When an O atom (neighbours Ga at 1.93 Å (which has 5 O), In at 2.22 Å (5 O), In at 2.27 Å (4 O), In at 2.34 Å (6 O); 2.65 Å from the defect) at an O vacancy (charge +1; the missing O was bonded to 1 In and 3 Zn; nearest metals Zn at 2.0 Å, In at 2.1 Å, Zn at 2.2 Å, Zn at 2.5 Å and Zn at 3.4 Å) in a-InGaZnO$_{4}$ is calculated with r2SCAN meta-GGA (remark: not checked against measurements; a learned potential made the glass; it may ionize in a larger cell; this form is never the stable one in HSE06), the isotropic ¹⁷O hyperfine coupling is -87.0 MHz, the principal ¹⁷O hyperfine value (smallest in size) is -77.0 MHz, the principal ¹⁷O hyperfine value (middle in size) is -77.0 MHz and the principal ¹⁷O hyperfine value (largest in size) is -105 MHz.